Within r2SCAN+rVV10, wurtzite AlN alloyed with Sb at 8.33% of the cation sites (stress-free, one quasi-random Al44Sb4N48 cell, lowest unconstrained path found for polarization reversal in 48 formula units) (remark: the saddle is unconfirmed) is found to have a volume per cation site (at the transition state) of 22.08 Å³, a c/a ratio (at the transition state) of 1.643 and a calculated band gap (at the transition state) of 0.92 eV.

Within r2SCAN+rVV10, polar orthorhombic (Pca21) HfO2 with Sc on 12.5% of the cation sites and compensating vacancies on 3.12% of the O sites ((111) film at -2% biaxial strain, one quasi-random Hf28Sc4O62 cell, uniform polarization reversal through the tetragonal structure) (remark: includes an atom's hop to another site; the tetragonal structure is distorted) is found to have a volume per cation site (at the transition state) of 32.46 Å³ and a calculated band gap (at the transition state) of 4.39 eV.

Sr-Zr co-doped wurtzite AlN with 12.5% Sr and 12.5% Zr on the cation sites (stress-free, one quasi-random Al36Sr6Zr6N48 cell, uniform polarization reversal through the layered hexagonal structure) was studied in r2SCAN+rVV10, where its volume per cation site (at the transition state) equals 23.12 Å³, its c/a ratio (at the transition state) equals 1.242 and its calculated band gap (at the transition state) equals 2.08 eV.

ZnO:Na,Sc (8.33 and 8.33 cat%, respectively), layered hexagonal structure with the layers fixed flat (stress-free, one quasi-random Zn40Na4Sc4O48 cell) was studied in r2SCAN+rVV10, where its volume per cation site equals 23.04 Å³ and its c/a ratio equals 1.284.